{"compound": "C_Si associated with H near the interface of SiO2 on 4H-SiC(11-20)", "system": "2.3 Å into the 4H-SiC from interface 1", "method": "HISS", "remark": "one site in one model; shallow levels aren't counted; its depth differs with its charge", "stable charge state at the VBM of 4H-SiC [e]": 1, "defect charge state with the Fermi level at the conduction band edge of 4H-SiC [e]": -1}
{"compound": "Si-for-C substitution in the near-interface region of the Al2O3/4H-SiC(0001) stack", "system": "5.8 Å into the 4H-SiC from interface 2, the C face, (000-1), of 4H-SiC against Al2O3, at a site bonded to 4 Si", "method": "HSE", "remark": "one site in one model; shallow levels aren't counted", "stable charge state at the VBM of 4H-SiC [e]": 1, "defect charge state with the Fermi level at the conduction band edge of 4H-SiC [e]": 0.00}